formula & symmetry & case & method & remark & result & lab value \\
\hline
hexagonal vanadium disilicide & - & (0001) surface plane, 6.4 Å thick film & PW91 & - & work function 4.2 eV & VSi2 (P6222): work function = 3.2 eV (298 K) \\
sodium lithium carbonate & C2/m & - & r2SCAN+D3(BJ) & - & electron effective mass 0.68 electron masses & - \\
CuZnO$_{2}$ & P3m1 & Cl substitutional on O (site 2 of 6), 1/18 substitution & DFT-r2SCAN & - & substitution energy 0.6 eV & - \\
Al6N5P & Cm & neutral Al vacancy (site 1 of 6), 36-atom cell & HSE06@PBE & doubtful & calculated widest gap near the Fermi level 1.362 eV & - \\
Mo2Te3S & Cm & - & rVV10 & - & formation energy -0.4 eV per atom & - \\
TiMoN$_{2}$ & P3m1 & - & DFT-PBEsol & - & density of states within about 0.4 eV of the Fermi level 0.487 states/eV per atom & - \\
In & P63/mmc & (0001) surface, 19.4 Å film & DFT-PBE & - & mean distance to the nearest neighbour 3.343 Å; distance between the film's outermost nuclei 16.36 Å; shortest distance between two atoms 3.319 Å & - \\
Al$_{4}$GeO$_{8}$ & C2/m & - & MACE-MPA-0 (machine-learned potential) & without LO-TO splitting & highest zone-center phonon 835 cm⁻¹ & - \\
CuInGeS$_{4}$ & I$\bar{4}$ & neutral antisite S on the Ge sublattice, periodic cell with 35 atoms & DFT-PBE & - & mean outward shift of the defect site's first shell of neighbours 0.111 Å; largest shift of a host atom 0.375 Å & - \\
ordered Hf$_{0.5}$Zr$_{0.5}$S$_{2}$ & P2$_{1}$/m & two-dimensional structure, 1L & PBE+D3(BJ) & - & ionization energy 6.4 eV & - \\
FePtNi6 & P4/mmm & - & DFT-PBEsol & - & density of states within about 0.4 eV of the Fermi level 1.190 states/eV per atom; spin polarisation near the Fermi level -48.70 %; largest spin moment on one atom 2.799 μB & - \\
WRuO$_{4}$ & P$\bar{4}$2$_{1}$m & (100) surface plane, 4.8 Å thick film & DFT-PBE & - & electron affinity 4.9 eV & - \\